LiSi$_2$P$_3$ [Imm2, orthorhombic], shear strain of +0.75% between the [001] and [100] directions by DFT (PBEsol) → E$_{strained}$ − E$_{unstrained}$ 0.074 meV/atom, shearing stress (τ) 0.221 GPa
In4LaY [F-43m] by PET-MAD-S 1.6 (machine-learned potential) → longitudinal acoustic velocity (polycrystalline average) 3.805 km/s, transverse acoustic velocity v$_T$ in polycrystalline form 2.109 km/s, Debye temperature (elastic) 234.8 K